Q: What does r2SCAN give for BGO (bismuth germanate)?
A: The electron effective mass is 1.75 m_e.

Task: estimate the PBEsol result for the (0001) surface plane of ScGe2Te2 in R-3m, #166.
Answer: surface energy 0.06 J/m2